Ni/Si-terminated NiSi(111) precovered with 1.9 (EtCp) per nm², with SiH3N(CH3)2 adsorbed, periodic surface cell of 1.54 square nanometres by rev-vdW-DF2 -> shortest bond from adsorbate N to surface Si 2.06 Å, longest C-N bond length within the adsorbate 1.50 Å, N-Si bond length within the adsorbate 1.84 Å, longest Si-H bond length within the adsorbate 1.50 Å